According to r2SCAN meta-GGA, P_Se in 2H-tungsten diselenide (2H polytype, experimental lattice constants, charge state -1) (remark: such values missed their lab check, which had only other elements) has a W 4f binding-energy shift from the defect-free crystal in the initial-state approximation (average of 3 atoms 2.4 Å from the defect center) of -0.62 eV, an initial-state Se 3d core-level binding energy shift relative to the pristine crystal, averaged over 2 atoms at 3.3 Å from the defect center (lower value of 2 inequivalent site types at that distance) of -0.42 eV, an initial-state Se 3d core-level binding energy shift relative to the pristine crystal, averaged over 5 atoms at 3.3 Å from the defect center (higher value of 2 inequivalent site types at that distance) of -0.38 eV, a Se 3d binding-energy shift from the defect-free crystal in the initial-state approximation (average of 3 atoms 3.7 Å from the defect center) of -0.19 eV, a W 4f binding-energy shift from the defect-free crystal in the initial-state approximation (average of 2 atoms 4.1 Å from the defect center) of -0.35 eV and a Se 3d binding-energy shift from the defect-free crystal in the initial-state approximation (average of 4 atoms 4.6 Å from the defect center) of -0.39 eV.